Computed values

Within r2SCAN, one argon atom captured by a single vacancy in Pd (Fm-3m, no. 225) (Ar next to 12 Pd, including the vacancy's formation, Ar taken from Ar gas) (remark: not checked against measurements; run without spin, though r2SCAN would give the crystal moments) is found to have an E_sol (no ZPE) of 4.60 eV and a zero-point-corrected energy of solution ΔE_sol of 4.64 eV.

Within optB86b-vdW on r2SCAN geometries, an iron substitutional on tungsten in W2C (P-31m, no. 162) (remark: not checked against measurements) is found to have a defect formation energy of dissolved Fe, chemical potentials fixed by bulk Fe and bulk W of 0.53 eV.